{"compound": "clinopyroxene zinc metasilicate", "method": "G0W0 from r²SCAN", "calculated G0W0 band gap [eV]": 6.63}
{"compound": "Sr3(BO3)As", "space_group": "P63/mmc", "method": "G0W0 from r²SCAN", "calculated G0W0 band gap [eV]": 3.45}